Calculated properties

Crystal & Space group & Functional & Cell volume per atom [Å³ per atom] \\
\hline
NaSr$_{2}$RhO$_{6}$ & P2$_{1}$/c, no. 14 & PBEsol & 13.2 \\